Simulation summary

compound & symmetry & case & experiment & functional & remark & heat of formation [eV atom⁻¹] \\
\hline
Sc$_2$AuIn$_8$ & P4/mmm & - & - & LDA & doubtful: it includes the strain energy of another functional's geometry & -0.3 \\
Ni$_3$C & R$\bar{3}$c & - & Ni3C (hexagonal, R-3c): formation enthalpy = 36 kJ/mol (298 K) & OFR2 & doubtful: it includes the strain energy of another functional's geometry & 0.0 \\
BaIn$_4$O$_7$ & Pmmn & - & - & PBEsol & - & -1.8 \\
In$_2$CAt$_2$ & P$\bar{3}$m1 & - & - & OFR2 & doubtful: it includes the strain energy of another functional's geometry & 0.2 \\
Sn$_3$Se$_4$ & C2/m & - & - & HSE06 & doubtful: it includes the strain energy of another functional's geometry & -0.3 \\
CuAuBiSn2 & P3m1 & - & - & AM05 & - & 0.1 \\
Sc$_3$Co$_2$Ga & P4/mmm & spins ferromagnetic & - & HSE06 & doubtful: it includes the strain energy of another functional's geometry & -0.6 \\
Cs$_2$CdF$_4$ & I4/mmm & - & - & r²SCAN+rVV10 & - & -2.8 \\
ordered PbCdS$_{0.5}$Se$_{1.5}$ & P3m1 & - & - & HSE06 & - & -0.5 \\
TaW$_7$ & I4/mmm & - & - & OFR2 & doubtful: it includes the strain energy of another functional's geometry & -0.1 \\
Cu$_3$Sb & Pm$\bar{3}$m & - & Cu3Sb (phase not stated): formation enthalpy = -2.5 kcal/mol (298 K) & PET-OMat-S (machine-learned potential) & - & 0.1 \\
La$_2$Ir$_4$GaGe$_3$ & P$\bar{4}$m2 & - & - & SevenNet-0 (machine-learned potential) & - & -0.8 \\
AlGaS$_2$Se & Cm & - & - & PET-OMat-S (machine-learned potential) & - & -0.8 \\
LaMnNP & P4/nmm & - & - & LDA & doubtful & -1.3 \\
ordered CsCd$_{0.5}$Zn$_{0.5}$F$_3$ & Fm$\bar{3}$m & - & - & optB88-vdW & - & -2.8 \\
In$_4$NPAs$_2$ & P3m1 & - & - & vdW-DF-C09 & doubtful: it includes the strain energy of another functional's geometry & 0.0 \\